Formula  Case  Method  Remark  Barrier to hop into a neighbouring W vacancy [eV]
P substituted at the W position in non-crystalline W₃₆Si₁₄N₅₀  mean over sites  PBEsol on r2SCAN geometries  not checked against measurements; a learned potential made the glass; some hops don't start from their lowest state; the glass settled further at some sites; sites were chosen for an easy hop of the host's atom  1.08